crystal & symmetry & method & remark & net magnetization [μB per atom] \\
\hline
NH$_3$Br & Cm & rev-vdW-DF2 & - & 0.00 \\
CrMnSi & P3m1 & GGA-PBEsol & the magnetic order is undecided & 0.12 \\